Calculated properties

Ru(dmbd)(CO)3 adsorbed on Al-terminated RuAl(100) precovered with 6.2 CH3 per nm², 1.61 nm² cell, dmbd: 2,3-dimethylbutadiene
functional: rev-vdW-DF2
d_min(O–Al), adsorbate O to surface Al: 2.03 angstrom
maximum Ru–C bond distance in the adsorbate: 2.24 angstrom
maximum C–C bond distance in the adsorbate: 1.50 angstrom
maximum C–O bond distance in the adsorbate: 1.18 angstrom